oxygen vacancy near the SiO₂/Si(001) interface, 0.0 Å into the Si from interface 1, total charge 0, reaction: Si-Si + NH3 → Si-NH2 + H-Si by RPBE (remark: one path at one site in one model; the bonds that change differ from those named; may include a change elsewhere in the stack; more than one step, with one saddle converged; not checked against measurements) => saddle-point energy relative to the neutral site and NH₃ at infinite separation 2.52 eV
ordinary near-interface As–As bond in Al₂O₃/In₀.₅Ga₀.₅As(001) (As-terminated substrate), 1.2 Å into the In0.5Ga0.5As from interface 1, the upper As-terminated (001) face of In0.5Ga0.5As against Al2O3, total charge 0, reaction: among the atoms of As-As + NH3, a step that breaks As-Al, O-Al and N-H and forms As-H by r2SCAN+rVV10 (remark: one path at one site in one model; a more direct path may be much lower; not checked against measurements) => saddle-point energy relative to the neutral site and NH₃ at infinite separation 0.73 eV
V_O near the interfaces of SiO₂ on the two polar faces of 4H-SiC, 3.5 Å into the amorphous SiO2 from interface 1, the Si face, (0001), of 4H-SiC against SiO2, total charge 0, reaction: Si-Si + NH3 → Si-NH2 + H-Si by r2SCAN meta-GGA (remark: one path at one site in one model; the bonds that change differ from those named; more than one step, with one saddle converged; not checked against measurements) => saddle-point energy relative to the neutral site and NH₃ at infinite separation 3.14 eV